DFT results

cuprous aluminum chloride (I-4), Ge replacing Al (Ge_Al), 1 out of 5 / mTASK / cell spin magnetic moment: 1 μB / largest on-site spin moment: 0.170 μB